DFT results

[r²SCAN] amorphous oxide of Ga and Zn in the atomic ratio 5:1, O atom (bonded to 2 Ga and 1 Zn at 1.85 to 1.93 Å), defect-free, quenched sample 1 (remark: such values missed their lab check; a learned potential made the glass): ¹⁷O quadrupole coupling C_Q (eQV_zz/h) = 5.78 MHz, asymmetry parameter η of the electric field gradient tensor = 0.39